Calculated properties

compound & system & method & remark & core-level As 3d5/2 binding energy (from the vacuum level of the adsorbate-free surface, calibrated to one measured line) [eV] \\
\hline
bare GaAs(110) & surface As atom (bonded to 3 Ga, and to C of the adsorbate; 0.4 Å below the adsorbate-free surface's top heavy atom) beside intact adsorbed hexafluoroacetylacetone (enol), coverage 0.74 per nm² & r²SCAN ΔSCF on r²SCAN+rVV10 geometries & its lab check passed, but had no case like this; its calibration, in a metal, may not carry over & 46.25 \\
bare anatase-phase TiO$_2$ (101) substrate & As atom (bonded to 3 H, and to Ti of the surface) of intact adsorbed AsH3, surface coverage 0.86 nm⁻² & HSE06 ΔSCF on r²SCAN+rVV10 geometries & its lab check passed, but had no case like this; its calibration, in a metal, may not carry over & 48.60 \\